OsTiTe (F-43m) was studied in B3LYP, where its computed VBM–CBM gap equals 1.7 eV.